Computed values

Formula & System & Functional & Ionization potential (IP) [eV] \\
\hline
tetragonal zirconium oxide & (001) face, terminated by O over Zr, from the bulk band edges & DFT (r2SCAN) & 8.2 \\